At the level of a collision-limit estimate on ωB97M-V//PBE0-D3(BJ) with Lindemann falloff, the gas-phase reaction CH2CCHCHCHCCH → CH2CCCHCHCCH + H (remark: not checked against measurements) shows a log10 of the upper-bound rate coefficient in s⁻¹ (300 °C, 100 Pa N<sub>2</sub> buffer gas) of -15.7.

According to HSE06, a defect pair of Zn substituting for Ga and Zn substituting for Ga in GaN (charge 0, spin 1, about Cs symmetry, nucleus: N with 3 Ga at 1.92 to 1.94 Å and 1 Zn at 2.02 Å, 3.21 Å from the atom with the most spin, mean of 2 alike) (remark: probably depends on the cell's size; the sign means little, as η is near 1) has a ¹⁴N NQCC of 0.35 MHz and an EFG asymmetry parameter η of 0.99.

At the HSE06 level, a defect pair of Ti substituting for Ga and Al substituting for Ga in beta-Ga<sub>2</sub>O<sub>3</sub> (charge 0, spin 1/2, on the Ga site with 6 O at a mean 2.00 Å and the Ga site with 6 O at a mean 2.00 Å, about C1 symmetry, nucleus: O with 2 Ga at 1.82 to 1.93 Å and 1 Ti at 2.01 Å, 2.01 Å from the atom with the most spin) shows an isotropic ¹⁷O hyperfine constant A<sub>iso</sub> of 5.24 MHz, an anisotropic ¹⁷O hyperfine coupling constant b (A∥ = a + 2b) of -2.17 MHz, an atomic spin population (Voronoi partitioning) of 0.019 electrons, a N<sub>s</sub>↑ − N<sub>s</sub>↓ in the atom's PAW sphere of -0.001 electrons and an integrated p spin density inside the atomic PAW sphere of -0.003 electrons.

According to r2SCAN, bcc Mo symmetric tilt Σ9 (221)/[1-10] GB with Hf solute (solute on the Mo site 1.1 Å away from the interface plane, boundary area of 0.89 nm² per solute atom) (remark: this method missed its lab check) has a solute binding energy relative to a substitutional site in bulk Mo, negative if bound of -0.41 eV.

At the CCSD(T)//ωB97X-D3(BJ) level, the bimolecular gas-phase abstraction step CH<sub>3</sub> + YCl<sub>3</sub> → CH<sub>3</sub>Cl + YCl<sub>2</sub> (remark: the same calculation in ωB97M-V missed its lab check on activation energies; the saddle lies below the separated products; a large T1 diagnostic; its basis overbinds saddles with such heavy atoms, so the barrier is probably too low) shows a ΔH‡ (298 K, doublet path, vs. separated reactants) of 143.1 kJ/mol.

According to PBEsol, the perovskite compound PbSnO<sub>3</sub> (stress-free R3c crystal, a ≤ b ≤ c along the pseudocubic cell edges) (remark: the same calculation in r2SCAN+rVV10 missed its lab check; the cell is polar, so this may be a frozen ferroelectric's response) has a soft-mode dielectric strength normalised to the sum over all polar phonons (E ∥ b) of 0.26 and a c-axis soft-mode contribution normalized to the c-axis ionic dielectric constant of 0.26.

According to r2SCAN+rVV10, the reaction H2O(g) → O(surface) + H2(g) on Ge(100)-(2×1), with one H on each dimer atom, after adsorbing 12.5 O per nm² (1.28 nm² cell) (remark: this method missed its lab check on metals; a rebuilt layer, which a real surface needn't reach) has an integral reaction energy at this coverage, averaged from zero coverage of -0.26 eV.

According to r2SCAN+rVV10, the band of the O-H stretch of hydrogen-bonded OH bonded to Hf and Si (one mode per cell) at the reacting site after the step O-H* + HfI4 → O-HfI3* + HI on SiO<sub>2</sub>(101) (α-cristobalite, 4.9 single silanols/nm²) (computational cell 1.6 nm² in area) (remark: the product may have lower forms) has an average length of the bonds undergoing the stretching vibration of 0.980 Å, a Cartesian force constant of the bonded pair projected onto the bond axis of 41.9 eV/Å² and a H···O hydrogen bond distance of 2.10 Å.

According to HISS, a vacant O site near the interface of SiO<sub>2</sub> on both polar faces of Al<sub>0.25</sub>Ga<sub>0.75</sub>N (4.4 Å inside a-SiO<sub>2</sub>, from interface 1, the metal face (0001) of Al<sub>0.25</sub>Ga<sub>0.75</sub>N against SiO<sub>2</sub>, at a 2-fold Si-coordinated site) (remark: one site in one model; shallow levels aren't counted; includes a wider rearrangement of the stack) has a thermodynamically stable charge state for E<sub>F</sub> at the Al<sub>0.25</sub>Ga<sub>0.75</sub>N valence band maximum of 2 e and a charge state with the lowest formation energy for E<sub>F</sub> at the CBM of Al<sub>0.25</sub>Ga<sub>0.75</sub>N of 0.00 e.

According to r2SCAN, an O atom (bonded to 2 In and 2 Zn; 3.60 Å from the defect) at interstitial H (charge +1; as a hydroxyl; nearest metals Ga at 2.6 Å, In at 2.7 Å, In at 2.8 Å, In at 2.9 Å and Zn at 3.3 Å) in amorphous InGaZnO_x (In/Ga/Zn molar ratio 5/1/6) (remark: not checked against measurements; a learned potential made the glass; without the cell's charged background, about 0.2 eV higher per unit of positive charge; with the core hole its sign may differ) has an initial-state chemical shift of the O 1s binding energy from its mean in the defect-free film of 0.05 eV and a change in the atom's initial-state O 1s binding energy on introducing the defect of 0.06 eV.

According to HSE06, B substituting for Zn in ordered ZnSe<sub>0.25</sub>S<sub>0.75</sub> (P-43m) (ordered alloy) (remark: a charge may not be stable; the host's gap may be too narrow; this method missed its lab check) has a (0/−1) acceptor level above the valence band of 3.03 eV and a (0/−1) acceptor level below the conduction band of 0.00 eV.

At the PBE0-D3(BJ)/SMD//B3LYP-D4 with no outer waters and a literature proton hydration energy level, the aqueous equilibrium [Ba(C6H5O2)(H2O)8]⁺ ⇌ [Ba(C6H4O2)(H2O)6] + 2 H2O + H⁺ (ligand, in any protonation state: catecholate) (remark: the same calculation in ωB97M-V/SMD missed its lab check; the method's mean absolute error on like measurements is 4.1 log units) shows an ionisation constant pKa at 25 °C of 11.7.

According to r2SCAN, an O atom (bonded to 4 In; 3.06 Å from the defect) at interstitial H (charge -1; as H on metal; nearest metals In at 1.8 Å, In at 2.3 Å, In at 2.4 Å, In at 3.6 Å and In at 3.7 Å) in amorphous indium zinc oxide with an atomic In:Zn ratio of 5:1 (remark: such values missed their lab check; a learned potential made the glass; usually not the lowest form at this charge; includes a lasting rearrangement of the glass) has a ¹⁷O quadrupole coupling C_Q (eQV_zz/h) of 2.08 MHz and an EFG asymmetry parameter η of 0.52.

According to RPBE//rev-vdW-DF2, SiH<sub>2</sub>Cl on the Si-terminated (110) surface of Mo<sub>3</sub>Si precovered with 14.8 F/nm² (slab area 1.35 × 10⁻¹⁴ cm² per cell) (remark: the same calculation in rev-vdW-DF2 missed its lab check on clean surfaces; the surface itself rearranges; the layer rearranges into a lower form than its reference; the layer has a lower arrangement that the search missed; may include a further rebuilding of the surface) has a ΔE<sub>f</sub> (vs. SiH<sub>4</sub>(g), HCl(g), H<sub>2</sub>(g)) of 0.52 eV and a change in adsorption energy relative to the clean surface (positive = weaker binding) of 1.87 eV.

At the HISS level, an interfacial N dangling bond backed by three Ga, with H added, in Si<sub>3</sub>N<sub>4</sub>/GaN(1-100) (at a depth of 0.8 Å in the GaN from interface 1) (remark: one site in one model; the carrier is trapped on other atoms nearby; a lower structure may be missing; not checked against measurements) shows an E<sub>b</sub>(H) at constant q = 0 (vs. free H atom, E<sub>b</sub> > 0 means bound) of 4.99 eV.

At the HSE06 on r2SCAN geometries level, an O atom (bonded to 4 In at 2.13 to 2.25 Å) in amorphous In-Ga oxide (In:Ga = 2:1) (defect-free, quenched sample 5) (remark: such values missed their lab check; a learned potential made the glass) shows a ¹⁷O quadrupole coupling C_Q (eQV_zz/h) of -1.89 MHz.

At the HISS level, a defect pair of interstitial O and Sn substituting for In in InGaZnO<sub>4</sub> (P2/m) (cation-ordered structure, In site coordinated by 6 O, average distance 2.19 Å, total magnetic moment 1 μB for q = 0 and 0 μB for q = -1) (remark: one charge is never the lowest (negative U); it has rearranged away from the named sites; the pair isn't bound at some charges; this method missed its lab check) shows a (0/−1) acceptor level above the valence band of 2.67 eV and a (0/−1) acceptor level below the conduction band of 1.37 eV.

According to HISS, O vacancy with 2 added F atoms near the monoclinic HfO<sub>2</sub>(001)/amorphous SiO<sub>2</sub> interface (at a depth of 1.5 Å in monoclinic HfO<sub>2</sub> from interface 1) (remark: one site in one model; the same calculation in HSE06 missed its lab check) has an ε(0/-1) − E<sub>VBM</sub> (monoclinic HfO<sub>2</sub>) of 6.30 eV.

According to ωB97M-V/C-PCM//B3LYP-D4, HF-induced Si-H bond rupture in the SiH(GeH<sub>3</sub>)<sub>2</sub>-H cluster of SiGe, with H<sub>3</sub>O⁺, in water (adduct-free direct pathway, 1 M etchant as a preformed complex, 3 added explicit waters) (remark: this method missed its lab check; the change with temperature is unreliable) has a log₁₀(k<sub>TST</sub>/s⁻¹) per bond (80 °C, [preassociated etchant] = 1 M) of -5.5.

At the optB86b-vdW on r2SCAN geometries level, vacancy-mediated migration of Y in Ti<sub>2</sub>AlN (P6<sub>3</sub>/mmc) (occupying the Al lattice site, associated with a missing Al atom) (remark: not checked against measurements; an upper bound; activation energies built on it missed their lab check) shows a migration barrier within the (001) plane of 0.78 eV and an energy of the highest solute–vacancy exchange transition state above the lowest-energy solute–vacancy pair of 0.09 eV.

At the r2SCAN+rVV10 level, the reaction O-H* + BCl3 → O-BCl2* + HCl (first ligand exchange) on hydroxylated wurtzite ZnO(10-10), with 3.0 terminal OH, 3.0 bridging OH and 3.0 H2O per nm² (1.34 nm² cell) (remark: other bonds change too; the saddle covers only part of the step) shows a Bader partial charge of the reacting hydrogen atom at the transition state of 0.62 e, a Bader partial charge of the reacting boron atom at the transition state of 2.16 e and a Bader partial charge of the reacting chlorine atom at the transition state of -0.69 e.

According to r2SCAN, vacant O site near the junction of GeO<sub>2</sub> with the (001) surface of Ge (within a-GeO<sub>2</sub>, 2.7 Å beyond interface 1, first shell of 2 Ge) (remark: one site in one model; a metastable level in HSE06; includes a wider rearrangement of the stack; the carrier is trapped on other atoms nearby; its rebonding leaves an atom further out short of a bond; not converged with the cell's size; a charge may be bound only by the small cell; the same calculation in HSE06 missed its lab check) has a Fermi energy relative to the Ge VBM at which charge states -1 and -2 are equally stable of 0.04 eV.

According to HSE06, N on O's site with added H near the interface of amorphous Al2O3 on amorphous InGaZnO4 (6.6 Å into the amorphous InGaZnO4 from interface 2) (remark: one site in one model; a metastable level; the passivant doesn't stay bonded at the defect; includes a wider rearrangement of the stack; an unsure charge correction; this method missed its lab check) has a +5/+4 CTL referenced to the VBM of amorphous InGaZnO<sub>4</sub> of 1.33 eV.

According to rev-vdW-DF2, the reaction Ir(EtCp)(cod)* + O* → Ir(EtCp)* + cyclo[CH(O)CH2CH2CHCHCH2CH2CH]* on Ir(111) precovered with 5.0 O per nm² (1.61 nm² cell, cod: 1,5-cyclooctadiene) (remark: this method missed its lab check on clean surfaces' barriers; DFT didn't follow the whole path) has an activation energy E<sub>a</sub> (reference: reactants adsorbed separately) of 2.25 eV.

At the B2GP-PLYP-D3(BJ)//ωB97X-D3(BJ) level, the gas-phase dissociative ionization e⁻ + Fe(chd)(CO)3 → Fe(chd)(CO)2 + CO⁺ + 2 e⁻ (chd: 1,3-cyclohexadiene) (remark: not checked against measurements; the double hybrid and the other functionals disagree; a ground state's spin is unsure) shows a reaction threshold energy from thermochemistry at 0 K of 16.71 eV.

At the r2SCAN level, S trapped at a vacancy of C in Mo2C (Pbcn) (S next to 6 Mo) shows a S vibrational energy ħω (lowest of three modes, frozen host lattice) of 46 meV, an energy quantum of the second-highest of the three localised sulfur vibrations with the host held fixed of 55 meV and a vibrational quantum hν of S in a rigid host (stiffest of three modes) of 55 meV.

At the PBEsol level, the band of the antisymmetric Ge-H stretch of GeH3 bonded to Ge (2 modes per cell) at the reacting site after the step GeH4(g) → GeH3* + H* (at two bonded surface atoms (bare Ge and bare Ge)) on (110)-oriented silicon with hydrogen surface termination outside the reaction site (computational cell 1.3 nm² in area) (remark: not checked against measurements; the product may have lower forms; rough, from few k-points) shows an integrated IR absorption intensity per cell, summed over both in-plane polarisations of 420 km/mol.

At the ωB97M-V//ωB97X-D3(BJ) level, the gas-phase silylation Ir(EtCp)(CO)2 + SiH4 → Ir(SiH3)(CO)2 + EtCpH (EtCpH: 1-ethylcyclopentadiene) (remark: not checked against measurements) shows an enthalpy of the singlet transition state for step 1 of 2 relative to the separated reactants at 298 K of 113.6 kJ/mol.

According to r2SCAN-D4 on a saddle from the learned potential OrbMol-v2, the gas-phase ligand exchange Rh(EtCp)(CO)2 + Al(CH3)3 → Rh(CH3)(CO)2 + Al(EtCp)(CH3)2 (remark: not checked against measurements; DFT didn't confirm this saddle) has an electronic energy of the transition structure in step 2 of the 2-step singlet mechanism referenced to the isolated reactants of 24.6 kJ/mol.

At the PBEsol level, the band of the O-H stretch of hydrogen-bonded OH bonded to two Al (the higher in wavenumber of 2 such; one mode per cell) on amorphous Al2O3 with 7.2 OH per nm² (1.1 nm² cell) (remark: not checked against measurements; one small patch, and a learned potential made the glass) shows an integrated IR absorption intensity per cell, polarised along the surface normal of 91 km/mol.

According to HISS, C substituting for O close to the interface between amorphous Al<sub>2</sub>O<sub>3</sub> and bixbyite In<sub>2</sub>O<sub>3</sub>(001) (in the amorphous Al<sub>2</sub>O<sub>3</sub>, 0.4 Å away from interface 1) (remark: one site in one model; includes a wider rearrangement of the stack; the same calculation in HSE06 missed its lab check) has a +4/-2 thermodynamic transition level with respect to the VBM of bixbyite In<sub>2</sub>O<sub>3</sub> of 3.45 eV.

At the r2SCAN on HSE06 geometries level, Co substituting for Zr in m-ZrO<sub>2</sub> (charge 0, spin 5/2, about C1 symmetry, nucleus: O with 2 Zr at 2.02 to 2.03 Å and 1 Co at 2.06 Å, 2.06 Å from the atom with the most spin) (remark: in a test radical the isotropic part was over 25% off the all-electron value) shows an isotropic ¹⁷O hyperfine constant A<sub>iso</sub> of -11.7 MHz and an anisotropic ¹⁷O hyperfine coupling constant b (A∥ = a + 2b) of -4.49 MHz.